First-principles data

GFN1-xTB (tight binding) predicts that a neutral native iodine interstitial in AgCu₂I₄ (P4̄2m) (28-atom supercell) has a density of states within about 0.4 eV of the Fermi level of 1.341 states/eV per atom. AM05 predicts that neutral antisite titanium on the tungsten sublattice in HfWTi₃C₅ (R3m) (40-atom supercell) has a density of states within about 0.4 eV of the Fermi level of 0.242 states/eV per atom. BEEF-vdW gives Zn₃TaNb₂F₁₈ (Immm) (remark: doubtful: the average over energy may be far from the value at the Fermi level itself, and can even change the other way) a density of states within about 0.4 eV of the Fermi level of 1.019 states/eV per atom. rVV10 predicts that sodium incorporated on the tantalum sublattice (site 3 of 3) in TaSe₂ (tantalum(IV) selenide) (P6̄m2) (1 of 12 replaced) has a density of states within about 0.4 eV of the Fermi level of 0.594 states/eV per atom. r2SCAN meta-GGA gives Pt₂₈BiSi₄₁ (P6̄) a density of states within about 0.4 eV of the Fermi level of 0.268 states/eV per atom. DFT (PBEsol) predicts that gold incorporated on the cobalt sublattice in CoNi₃Al₄ (P4/mmm) (1 of 8 replaced) has a density of states within about 0.4 eV of the Fermi level of 0.510 states/eV per atom, a spin polarisation near the Fermi level of -3.04 %, a net spin moment of the cell of 2.97 μB and a largest spin moment on one atom of 0.496 μB. optB88-vdW predicts that silver incorporated on the rhodium sublattice in RhAl₅ (I4/mcm) (12.5% Ag doping) has a density of states within about 0.4 eV of the Fermi level of 0.314 states/eV per atom. mBEEF gives Y₃In₄ (R3̄) a density of states within about 0.4 eV of the Fermi level of 0.624 states/eV per atom. revTPSS gives NiSn₂ (I4/mcm) a density of states within about 0.4 eV of the Fermi level of 0.456 states/eV per atom. HISS predicts that iridium incorporated on the iron sublattice (6-fold site) in Fe₃O₄ (triiron tetraoxide) (I4₁/amd) (1 of 12 replaced) (remark: doubtful: the cell isn't fully relaxed) has a density of states within about 0.4 eV of the Fermi level of 0.000 states/eV per atom, a net spin moment of the cell of 51 μB and a largest spin moment on one atom of 4.270 μB. DFT (PBEsol) predicts that neutral interstitial nitrogen in HfPdZn₄ (P6/mmm) (36-atom supercell) has a density of states within about 0.4 eV of the Fermi level of 0.327 states/eV per atom. BEEF-vdW gives Mn₅B₃ (Fmmm) a density of states within about 0.4 eV of the Fermi level of 0.752 states/eV per atom, a spin polarisation near the Fermi level of 41.17 % and a largest spin moment on one atom of 1.738 μB. DFT (PBEsol) gives Ba₂Bi₂O₇ (Imma) (remark: doubtful: the average over energy may be far from the value at the Fermi level itself, and can even change the other way) a density of states within about 0.4 eV of the Fermi level of 0.173 states/eV per atom. r2SCAN+SOC gives antimony incorporated on the tin sublattice in Ag₃In₄Sn (P3m1) (1 of 4 replaced) (remark: doubtful: the cells may differ in a second way, such as a distortion that only some of them made, so their differences needn't come from the stated change) a density of states within about 0.4 eV of the Fermi level of 0.363 states/eV per atom. r2SCAN meta-GGA predicts that cobalt incorporated on the iridium sublattice (site 1 of 3) in La₂TiIr₄Ge₃ (C222) (1 of 12 replaced) has a density of states within about 0.4 eV of the Fermi level of 0.649 states/eV per atom. r2SCAN meta-GGA gives vanadium incorporated on the tin sublattice in Ti₃Sn (Pm3̄m) (1 of 8 replaced) a density of states within about 0.4 eV of the Fermi level of 1.250 states/eV per atom.